Computed values

We ran r2SCAN on Ba3CrO6 (Cmc21) and found that its spontaneous polarisation is 7.6 μC/cm2, its upper-bound estimate of the polarization reversal barrier Eb is 5.8 meV per atom, its potential-well depth of the polar phase (upper limit) is -0.2 meV per atom, its upper limit of the intrinsic coercive field is 22.4 MV/cm and its energy of the nonpolar reference structure relative to the polar phase is -0.2 meV per atom. We ran r2SCAN on BiSiF7 (P21) and found that its spontaneous polarisation is 20.1 μC/cm2, its upper-bound estimate of the polarization reversal barrier Eb is 12.7 meV per atom, its potential-well depth of the polar phase (upper limit) is 12.7 meV per atom, its upper limit of the intrinsic coercive field is 11.9 MV/cm and its energy of the nonpolar reference structure relative to the polar phase is 12.7 meV per atom. We ran r2SCAN on Bi2SiO5 (Cmc21) and found that its spontaneous polarisation is 33.4 μC/cm2, its upper-bound estimate of the polarization reversal barrier Eb is 4.1 meV per atom, its potential-well depth of the polar phase (upper limit) is 4.1 meV per atom, its upper limit of the intrinsic coercive field is 2.2 MV/cm and its energy of the nonpolar reference structure relative to the polar phase is 4.1 meV per atom. We ran r2SCAN+U on Fe2P2O7 (P-1) and found that its spontaneous polarisation is 0.0 μC/cm2. When Ca2ZnMnO5 (Cmc21) is calculated with r2SCAN+U, the spontaneous polarisation is 60.5 μC/cm2, the upper-bound estimate of the polarization reversal barrier Eb is 27.8 meV per atom, the potential-well depth of the polar phase (upper limit) is 10.5 meV per atom, the upper limit of the intrinsic coercive field is 30.9 MV/cm and the energy of the nonpolar reference structure relative to the polar phase is 10.5 meV per atom. When K3AsS4 (Pnma) is calculated with r2SCAN+rVV10, the spontaneous polarisation is 0.0 μC/cm2. When Sr3Gd4O9 (R3) is calculated with r2SCAN, the spontaneous polarisation is 14.8 μC/cm2, the upper-bound estimate of the polarization reversal barrier Eb is 3.8 meV per atom, the potential-well depth of the polar phase (upper limit) is 3.8 meV per atom, the upper limit of the intrinsic coercive field is 3.8 MV/cm and the energy of the nonpolar reference structure relative to the polar phase is 3.8 meV per atom. We ran r2SCAN+U on YBiCr2O6 (R3) and found that its spontaneous polarisation is 51.9 μC/cm2, its upper-bound estimate of the polarization reversal barrier Eb is 10.5 meV per atom, its potential-well depth of the polar phase (upper limit) is 10.5 meV per atom, its upper limit of the intrinsic coercive field is 4.4 MV/cm and its energy of the nonpolar reference structure relative to the polar phase is 10.5 meV per atom.